First-principles data

According to MACE-MPA-0+D3(BJ) (machine-learned potential), GeSiO4 [P21] (+0.5% uniaxial strain along [100]) has a volume of 15.6 Å³/atom.